Computed values

Within PBE, YNbO4 (P2/c, #13) is found to have a CBM effective mass of 1.81 m_0.
AlGaPAs (R3m, #160) was studied in LDA, where its CBM effective mass equals 0.10 m_0.
3R-MoSSe (R3m, #160) was studied in LAK, where its CBM effective mass equals 0.60 m_0.
Ga2AlBP4 (Pm, #6) was studied in PBE (remark: doubtful), where its CBM effective mass equals 0.33 m_0.
Zn4Se2TeS (Pm) (1 + 1 superlattice) was studied in PBEsol, where its CBM effective mass equals 0.12 m_0.
Within PBEsol, RbAuTe (Pmma, #51) is found to have a CBM effective mass of 0.45 m_0.
CdMgZn2Se4 (P3m1, #156) was studied in PBE+D3(BJ), where its CBM effective mass equals 0.11 m_0.
Na2TaNbO6 (R3, #146) was studied in r2SCAN, where its CBM effective mass equals 0.75 m_0.
ordered ZnS0.5Se0.5 (P-4m2, #115) was studied in LAK, where its CBM effective mass equals 0.20 m_0.
Within LDA, AgYTe2 (I-42d, #122) is found to have a CBM effective mass of 0.98 m_0.
Li2SrTaNbO7 (I4mm, #107) (periodic 1/1 multilayer) was studied in PBE, where its CBM effective mass equals 0.45 m_0.
Within PBE+D3, ordered Al0.5Ga0.5P (P-4m2, #115) (periodic 2/2 multilayer) (remark: doubtful) is found to have a CBM effective mass of 0.34 m_0.